Co3Hf2Si4 [Pbcn] was studied in r2SCAN meta-GGA, where its magnetic moment per atom equals 0.00 Bohr magnetons per atom.
Within r2SCAN+rVV10, Hg2I6Pb [C2/m] is found to have a crystallographic density Dx of 6.06 g/cm3, an energy relative to competing phases of 27 meV atom⁻¹ and a cohesive energy of the solid of 1.92 eV per atom.
Within r2SCAN meta-GGA, the (104) CaCu2Ge2 surface [I4/mmm] is found to have a γ_surf of 1.03 J m⁻².
Within r2SCAN meta-GGA, the (0001) HgKSb surface [P63/mmc] is found to have a γ_surf of 0.32 J m⁻².
Sr2Pd2Bi3 [Cmcm] was studied in r2SCAN+rVV10, where its elastic shear modulus equals 22 GPa and its modulus of elasticity in tension equals 58 GPa.
Within r2SCAN meta-GGA, O9Sc2Se3 [P63/m] is found to have a bulk modulus B0 of 20 GPa.
Within r2SCAN meta-GGA, Sc6Sb5Se [C2/m] is found to have a calculated bandgap energy of 0.00 eV.
Within RPBE, NTi2Zn [Cmcm] is found to have a RPBE-calculated hydrogen adsorption energy ΔE_H* of -0.48 eV.
Ge16LuP32Zn15 [I-4] was studied in r2SCAN meta-GGA, where its crystallographic density Dx equals 4.24 g/cm3, its energy relative to competing phases equals 45 meV atom⁻¹, its cohesive energy of the solid equals 3.36 eV per atom and its DOS(EF) equals 0.15 per eV per atom.
Within r2SCAN meta-GGA, Sc5AsSe4 [R-3m] is found to have a crystallographic density Dx of 5.01 g/cm3, a cohesive energy of the solid of 5.10 eV per atom and a DOS(EF) of 0.529 per eV per atom.
the (20-1) Bi2O2S3Sr2 surface [C2/m] was studied in the study of adsorption in HSE06+D4 (starting from r2SCAN's structures), where its hydrogen adsorption energy E_ads at the HSE06-D4 level equals 1.00 eV.
the (10-1) KMg3NaO4 surface [P-1] was studied in r2SCAN meta-GGA, where its E_vac − E_VBM equals 3.34 eV.
O4PbSiZn [Pna21] was studied in r2SCAN meta-GGA, where its E_form equals -2.17 eV per atom.
Within r2SCAN meta-GGA, Dy3HfN4 [Cmmm] is found to have an E_form of -2.00 eV per atom.
Within r2SCAN+rVV10, Sb3Se6Tb [P21/m] (remark: 4f levels left out) is found to have a calculated bandgap energy of 0.69 eV.
Within r2SCAN+rVV10, Rb2SSe2 [Cmc21] is found to have a magnetic moment per atom of 0.00 Bohr magnetons per atom.
Mg2N6Ta3W [P63/mcm] was studied in r2SCAN meta-GGA, where its largest atomic magnetic moment equals 0.52 μB, its μ_0M_s equals 0.10 T, its absolute spin polarisation at the Fermi level equals 88 % and its magnetic energy difference ΔE = E_other − EFM (lowest-energy other order) equals 25 meV per magnetic atom.
the (100) AlMn6Si surface [P4/mmm] was studied in r2SCAN meta-GGA, where its γ_surf equals 1.98 J m⁻².
Within r2SCAN+rVV10, N2STe2Y4 [C2/m] is found to have a V/N of 23.9 Å³/atom.
Within r2SCAN meta-GGA, Ba3Pt [Cmmm] is found to have a crystallographic density Dx of 4.86 g/cm3, an energy relative to competing phases of 52 meV atom⁻¹, a cohesive energy of the solid of 3.47 eV per atom and a DOS(EF) of 0.88 per eV per atom.
NTi3Zn [Pm-3m] was studied in r2SCAN meta-GGA, where its magnetic moment per atom equals 0.00 Bohr magnetons per atom.
Within r2SCAN meta-GGA, Ba16CuGe15Si16 [R3] is found to have a magnetic moment per atom of 0.00 Bohr magnetons per atom.
Within r2SCAN meta-GGA, BaAgSeF [P4/nmm] is found to have an E_form of -2.28 eV per atom.
Within DFT (PBEsol), CNTi2 [P4/mmm] is found to have a V/N of 9.6 Å³/atom.